r2SCAN+rVV10 gives MgBe2S3 (space group Cc) a modulus of rigidity of 42 GPa and an E of 106 GPa. r2SCAN predicts that LiCu2VSe4 (space group P-42m, tetragonal) has a modulus of rigidity of 12 GPa and an E of 31 GPa. r2SCAN predicts that MnCrN2 (space group P4/mmm, tetragonal) has a modulus of rigidity of 159.6 GPa and an E of 394 GPa. r2SCAN gives KRuO3 (space group P63/mmc, hexagonal) a modulus of rigidity of 65 GPa and an E of 169 GPa. r2SCAN predicts that Ba5Pd4S (space group P-4m2) has a modulus of rigidity of 17 GPa and an E of 43 GPa. r2SCAN predicts that Y7In2CN4 (space group P-3m1, trigonal) has a modulus of rigidity of 70 GPa and an E of 172 GPa. r2SCAN predicts that Zr2Ir (space group I4/mcm, tetragonal) has a modulus of rigidity of 34 GPa and an E of 93 GPa. r2SCAN predicts that LaMg2NbN4 (space group P3121, trigonal) has a modulus of rigidity of 59 GPa and an E of 149 GPa.